r²SCAN-L run on zeta-niobium pentoxide, Rh substituting for Nb, 1 out of 8 finished: total magnetization of the cell = 2 μB, highest spin moment of any atom = 0.864 μB
LDA run on Cs2LiCoC6N6 [Fm-3m], neutral C vacancy, 32-atom cell finished: total magnetization of the cell = 2 μB, highest spin moment of any atom = 1.596 μB
PBEsol+SOC run on Hf2N2Se [Immm], Bi substituting for Se, 1 in 5 finished: total magnetization of the cell = 0.968 μB, highest spin moment of any atom = 0.262 μB, largest absolute orbital contribution to an atom's magnetic moment = 0.110 μB
r²SCAN+rVV10 run on Li2VGeO5 [P4/nmm], Pb substituting for Ge, 1 out of 4 finished: total magnetization of the cell = 2 μB, highest spin moment of any atom = 0.418 μB
HSE06 run on K2CdSn [Cmcm], Al substituting for Cd, 1 in 8 (remark: doubtful) finished: total magnetization of the cell = 1 μB
r²SCAN+D3(BJ) run on rhombohedral molybdenum disulfide, Bi substituting for Mo, 1 out of 12 finished: total magnetization of the cell = 1 μB, highest spin moment of any atom = 0.220 μB
LDA run on Ruddlesden-Popper Ba2ZrO4 [I4/mmm], Ge substituting for O (next to 1 Zr), 1 in 20 finished: total magnetization of the cell = 2 μB, highest spin moment of any atom = 0.615 μB
LDA run on CrSb3S8 [R-3m], neutral F in an interstitial position, periodic cell with 24 atoms (remark: doubtful: the run may have ended in a false, metastable or unconverged electronic or spin state) finished: total magnetization of the cell = 0.000 μB, highest spin moment of any atom = 0.000 μB
PBEsol run on Na5NpO6 [C2/m], Cl substituting for O (site 1 of 2), 1 out of 18 finished: total magnetization of the cell = 1 μB, highest spin moment of any atom = 0.700 μB
r²SCAN+rVV10 run on In2S3 [I41/amd], Sb substituting for S (site 1 of 3), 1 in 24 (remark: doubtful) finished: total magnetization of the cell = 0.328 μB, highest spin moment of any atom = 0.106 μB
PBEsol run on silicon (Si), Re substitutional, 1 out of 32 (remark: doubtful) finished: total magnetization of the cell = 0.330 μB, highest spin moment of any atom = 0.234 μB
LDA+U run on indium antimonide (InSb), Rh substituting for In, 1 out of 16 (remark: doubtful) finished: total magnetization of the cell = 1.136 μB, highest spin moment of any atom = 0.313 μB
r2SCAN run on Cs2CoS2F [P-3m1], Ba substituting for Cs, 1 in 8 finished: total magnetization of the cell = 3 μB, highest spin moment of any atom = 2.524 μB
rVV10 run on MoVS2Se2 [P-6m2], Sb substituting for Mo, 1 out of 4 (remark: doubtful) finished: total magnetization of the cell = 3.514 μB
PBEsol run on CuAlSSe [I212121], P substituting for S, 1 in 8 (remark: doubtful: the moment doesn't fit the electron count, so bands are partly filled on this k-mesh) finished: total magnetization of the cell = 0.815 μB, highest spin moment of any atom = 0.117 μB
r2SCAN run on rock salt gallium nitride, Co substituting for Ga, 25% Co-doped (remark: doubtful: the moment doesn't fit the electron count, so bands are partly filled on this k-mesh) finished: total magnetization of the cell = 0.877 μB, highest spin moment of any atom = 1.023 μB
BEEF-vdW run on Ba2GeAs2 [P21/c], Se substituting for As (site 2 of 2), 1 in 16 finished: total magnetization of the cell = 1.001 μB, highest spin moment of any atom = 0.100 μB
DD-r²SCANH run on BSF [Amm2], neutral Li in an interstitial position, periodic cell with 24 atoms (remark: doubtful) finished: total magnetization of the cell = 0.250 μB, highest spin moment of any atom = 0.022 μB
PBEsol run on HfZrS4, neutral S monovacancy (next to 1 Hf and 2 Zr) in a sheet, periodic cell with 24 atoms (remark: doubtful: the moment doesn't fit the electron count, so bands are partly filled on this k-mesh) finished: total magnetization of the cell = 1.708 μB, highest spin moment of any atom = 0.219 μB
r2SCAN run on LiCO2 [P2_1/c], N substituting for C, 1 out of 8 finished: total magnetization of the cell = 1 μB, highest spin moment of any atom = 0.211 μB
r2SCAN run on MgSnP2O8 [C2/m], Ge substituting for P, 1 in 6 finished: total magnetization of the cell = 1 μB, highest spin moment of any atom = 0.659 μB
HISS run on Sc4In2AlN7 [Cm], neutral Sc monovacancy (site 1 of 4), periodic cell with 42 atoms (remark: doubtful) finished: total magnetization of the cell = 3 μB
optB88-vdW run on nickel diselenite (NiSe2O5) [C2/c], Fe substituting for Ni, 1 out of 4 (remark: doubtful: the moment doesn't fit the electron count, so bands are partly filled on this k-mesh) finished: total magnetization of the cell = 2.138 μB, highest spin moment of any atom = 3.640 μB
r2SCAN run on magnesium hexafluorotitanate (MgTiF6) [R-3], Au substituting for Mg, 1 out of 4 finished: total magnetization of the cell = 1 μB, highest spin moment of any atom = 0.676 μB